When MnOs (space group #51) (transition: Néel) is calculated with r2SCAN disordered spins, the Néel temperature in the mean-field approximation from disordered local moments is 1434 K.